## tetragonal ScZr₂Zn [I4/mmm, No. 139]
DFT-r2SCAN results
calculated band-gap energy: 0.0 eV

## tetragonal EuGaN [P4/nmm, No. 129]
DFT-HSE06 results
calculated band-gap energy: 0.0 eV

## SrNi4Sn12 [Im-3]
DFT-r2SCAN results
calculated band-gap energy: 0.0 eV

## monoclinic HgNiCl₅ [C2/c, No. 15]
r²SCAN+U+rVV10 results
calculated band-gap energy: 0.4 eV

## trigonal Ac(OH)S [P3m1, No. 156]
DFT-HSE06 results
calculated band-gap energy: 3.0 eV

## tetragonal Ce₂CuO₂Se₂ [P4₂/nmc, No. 137]
DFT-r2SCAN results
calculated band-gap energy: 0.0 eV

## trigonal NaZnVCl₆ [P3̄1c, No. 163]
DFT-HSE06 results
calculated band-gap energy: 2.8 eV

## Ni4Pd3Pt2 [C2/m]
DFT-HSE06 results
calculated band-gap energy: 0.0 eV